DFT results

rock-salt zinc(II) oxide (Fm$\bar{3}$m, cubic), +1.5% biaxial strain in the (110) plane; PET-OMAD-S (machine-learned potential); E$_{strain}$ 3.907 meV per atom; direction-averaged in-plane stress σ$_{ip}$ (positive for tension) 4.312 GPa
magnesium germanium phosphide (I$\bar{4}$2d, tetragonal), +2.4% uniaxial strain along [001], other dimensions held; r2SCAN; E$_{strain}$ 3.397 meV per atom; axial stress under uniaxial loading (tensile positive) 2.046 GPa
baddeleyite-type titania (P2$_{1}$/c, monoclinic), +3% shear strain between [100] and [010]; LDA; E$_{strain}$ 4.009 meV per atom; shearing stress (τ) 4.612 GPa
ordered Sc$_{0.5}$Al$_{0.5}$N (R$\bar{3}$m, rhombohedral), +2% biaxial strain in the (0001) plane; PBEsol; E$_{strain}$ 12.88 meV per atom; direction-averaged in-plane stress σ$_{ip}$ (positive for tension) 10.47 GPa
beta1-Cu3Al (Fm-3m), -1% uniaxial strain along [001]; EAM (force field); E$_{strain}$ 0.054 meV per atom; axial stress under uniaxial loading (tensile positive) -0.144 GPa
Zn2STe (R3m), +3.6% shear strain between [0001] and [1-100]; PBEsol; E$_{strain}$ 2.272 meV per atom; shearing stress (τ) 0.871 GPa
In$_{2}$NaI$_{3}$ (Immm, orthorhombic), -1.5% biaxial strain in the (010) plane; PBEsol; E$_{strain}$ 2.776 meV per atom; direction-averaged in-plane stress σ$_{ip}$ (positive for tension) -0.789 GPa
Cu3Au-type Mn$_{3}$Ge, -2.4% uniaxial strain along [001]; HSE06 (remark: doubtful); E$_{strain}$ 2.462 meV per atom; axial stress under uniaxial loading (tensile positive) -1.942 GPa
In$_{4}$N$_{2}$PAs (I$\bar{4}$, tetragonal), +3% biaxial strain in the (001) plane; r2SCAN; E$_{strain}$ 10.97 meV per atom; direction-averaged in-plane stress σ$_{ip}$ (positive for tension) 2.755 GPa
YHBrI (P63mc), +1% uniaxial strain along [0001]; rVV10; E$_{strain}$ 0.253 meV per atom; axial stress under uniaxial loading (tensile positive) 0.328 GPa
tantala (Pmmn, orthorhombic), -3% biaxial strain in the (001) plane; PET-OMat-S (machine-learned potential); E$_{strain}$ 37.31 meV per atom; direction-averaged in-plane stress σ$_{ip}$ (positive for tension) -13.72 GPa
lead diselenide (I4/mcm, tetragonal), +1.5% uniaxial strain along [100]; sX-LDA; E$_{strain}$ 0.567 meV per atom; axial stress under uniaxial loading (tensile positive) 0.495 GPa
zinc-blende boron phosphide (F$\bar{4}$3m, cubic), +2% uniaxial strain along [110], other dimensions held; r2SCAN; E$_{strain}$ 5.676 meV per atom; axial stress under uniaxial loading (tensile positive) 7.862 GPa
InAlWO6 (P-31c), biaxially strained by +3% in the (0001) plane, cell otherwise fixed; MACE-MPA-0 (machine-learned potential); E$_{strain}$ 26.10 meV per atom; direction-averaged in-plane stress σ$_{ip}$ (positive for tension) 11.34 GPa
In4Ga2As3Sb3 (P3m1), +1% uniaxial strain along [1-100]; HISS; E$_{strain}$ 0.328 meV per atom; axial stress under uniaxial loading (tensile positive) 0.631 GPa
ordered Si$_{0.5}$Sn$_{0.5}$ (P6$_{3}$mc, hexagonal), +2% biaxial strain in the (0001) plane, other dimensions held; PBEsol; E$_{strain}$ 9.954 meV per atom; direction-averaged in-plane stress σ$_{ip}$ (positive for tension) 2.800 GPa
wurtzite BeO (P63mc), -2.25% uniaxial strain along [0001]; r2SCAN; E$_{strain}$ 5.402 meV per atom; axial stress under uniaxial loading (tensile positive) -10.77 GPa
K3InBr4 (I4/mmm), +2.4% biaxial strain in the (001) plane; r2SCAN; E$_{strain}$ 5.031 meV per atom; direction-averaged in-plane stress σ$_{ip}$ (positive for tension) 0.865 GPa
Bi2S2Se (R-3m), +1.6% uniaxial strain along [1-100]; PET-OMat-S+D3(BJ) (machine-learned potential); E$_{strain}$ 1.165 meV per atom; axial stress under uniaxial loading (tensile positive) 0.886 GPa
CsKAgSb (P21/m), -2.4% biaxial strain in the (001) plane; MACE-MPA-0 (machine-learned potential); E$_{strain}$ 2.242 meV per atom; direction-averaged in-plane stress σ$_{ip}$ (positive for tension) -0.279 GPa
SnSb$_{2}$Te$_{4}$ (R$\bar{3}$m, rhombohedral), -2.4% biaxial strain in the (0001) plane; rVV10; E$_{strain}$ 8.121 meV per atom; direction-averaged in-plane stress σ$_{ip}$ (positive for tension) -1.631 GPa
zirconium(IV) nitride (R$\bar{3}$m, rhombohedral), +1.6% biaxial strain in the (0001) plane; r2SCAN; E$_{strain}$ 8.725 meV per atom; direction-averaged in-plane stress σ$_{ip}$ (positive for tension) 7.131 GPa
ordered Ge$_{0.125}$Si$_{0.875}$ (Pmm2, orthorhombic), +2% uniaxial strain along [001]; r2SCAN; E$_{strain}$ 3.328 meV per atom; axial stress under uniaxial loading (tensile positive) 2.680 GPa
Rb3BAs2 (C2/c), +5.4% shear strain between [001] and [010]; LDA; E$_{strain}$ 2.399 meV per atom; shearing stress (τ) 0.445 GPa
CdHg$_{4}$Se$_{2}$Te$_{3}$ (Imm2, orthorhombic), +1% biaxial strain in the (010) plane, other dimensions held; r2SCAN; E$_{strain}$ 1.976 meV per atom; direction-averaged in-plane stress σ$_{ip}$ (positive for tension) 0.941 GPa
GaAlW$_{2}$S$_{8}$ (Cm, monoclinic), +2.25% shear strain between [010] and [100]; PET-OMat-S (machine-learned potential); E$_{strain}$ 0.996 meV per atom; shearing stress (τ) 0.750 GPa
wurtzite aluminum nitride (P6$_{3}$mc, hexagonal), +0.5% uniaxial strain along [0001]; PBEsol; E$_{strain}$ 0.254 meV per atom; axial stress under uniaxial loading (tensile positive) 1.565 GPa
MgZn2SeTe2 (P3m1), +1.2% uniaxial strain along [0001]; r2SCAN; E$_{strain}$ 0.925 meV per atom; axial stress under uniaxial loading (tensile positive) 0.922 GPa
LaSrPSe (R3m, rhombohedral), +1.6% biaxial strain in the (0001) plane, other dimensions held; PET-MAD-S 1.6 (machine-learned potential); E$_{strain}$ 5.781 meV per atom; direction-averaged in-plane stress σ$_{ip}$ (positive for tension) 1.900 GPa
ZnCdO2 (P4/mmm), +2.4% uniaxial strain along [001]; HSE06; E$_{strain}$ 2.618 meV per atom; axial stress under uniaxial loading (tensile positive) 2.934 GPa
BiTaLi$_{2}$O$_{6}$ (R3, rhombohedral), +1% biaxial strain in the (0001) plane; MS1; E$_{strain}$ 1.163 meV per atom; direction-averaged in-plane stress σ$_{ip}$ (positive for tension) 2.161 GPa
Zn$_{3}$BeS$_{4}$ (R3m, rhombohedral), +2.4% uniaxial strain along [1-100]; PET-OMat-S (machine-learned potential); E$_{strain}$ 3.191 meV per atom; axial stress under uniaxial loading (tensile positive) 2.255 GPa